Simulation summary

crystal & system & theory & remark & solute-induced change in the work of separation per solute atom in the Rice-Wang model, solute on the Ru side after fracture (negative = embrittling) [eV] \\
\hline
Fe at the coincidence interface between Ru(0001) and β-Si₃N₄(0001) & one impurity atom per 1.58 nm², near-coincidence match of 25:3 surface cells, in-plane rotation 30°, misfit accommodated by straining Si₃N₄ 2.6% and 2.6% & RPBE & the same calculation in r2SCAN missed its lab check; an idealized interface, with no sites tried inside the Si3N4; the fracture surfaces are metastable & 0.12 \\